Simulation summary

[r2SCAN+U+rVV10] K2TlTiCl6 in P-1: effective density of states at the valence band edge at 300 K = 3e+20 cm⁻³, separation of the two highest valence bands in the VBM spin channel = 1.05 eV, energy offset to the valence-band maximum of the other spin channel = 1.11 eV
[r²SCAN] BaNiUS₃ in #63: effective density of states at the valence band edge at 300 K = 5e+19 cm⁻³, separation of the two highest valence bands in the VBM spin channel = 0.12 eV, energy offset to the valence-band maximum of the other spin channel = 0.46 eV
[r2SCAN+U] KMo2O2(PO4)(P2O7) in C2/c: effective density of states at the valence band edge at 300 K = 1e+20 cm⁻³, separation of the two highest valence bands in the VBM spin channel = 0.12 eV, energy offset to the valence-band maximum of the other spin channel = 1.23 eV
[r²SCAN] NiC₂N₄H₂ in #58: effective density of states at the valence band edge at 300 K = 7.3e+19 cm⁻³, separation of the two highest valence bands in the VBM spin channel = 0.00 eV, energy offset to the valence-band maximum of the other spin channel = 0.47 eV
[r2SCAN+U] Ba₂MoF₈ in #12: effective density of states at the valence band edge at 300 K = 9e+20 cm⁻³, separation of the two highest valence bands in the VBM spin channel = 0.30 eV, energy offset to the valence-band maximum of the other spin channel = 1.84 eV
[r²SCAN] Np₃PuO₈ in #221: effective density of states at the valence band edge at 300 K = 4.9e+19 cm⁻³, separation of the two highest valence bands in the VBM spin channel = 0.28 eV, energy offset to the valence-band maximum of the other spin channel = 0.47 eV
[r²SCAN] NaCuPuS₃ in #63: effective density of states at the valence band edge at 300 K = 8.5e+19 cm⁻³, separation of the two highest valence bands in the VBM spin channel = 0.18 eV, energy offset to the valence-band maximum of the other spin channel = 0.48 eV
[r²SCAN] TlNpMoO6 in P-31c: effective density of states at the valence band edge at 300 K = 7e+20 cm⁻³, separation of the two highest valence bands in the VBM spin channel = 0.00 eV, energy offset to the valence-band maximum of the other spin channel = 0.82 eV